{"formula": "α-cristobalite SiO2(101) with 4.9 single silanols per nm²", "case": "band of the Si-O stretch of O bonded to La and Si (the lower in wavenumber of 2 such; one mode per cell) at the reacting site before the step La-O-H* + HfCl4 → La-O-HfCl3* + HCl (earlier: LaCp3 binds at O-H and loses Cp as CpH, then H2O replaces the grafted group's Cp with OH, releasing CpH (twice)), 1.6 nm² cell", "xc": "GGA-PBEsol", "remark": "not checked against measurements; other bonds also changed, which the equation doesn't show; rough, from few k-points", "infrared intensity (per cell, summed over both in-plane directions) [km/mol]": 490}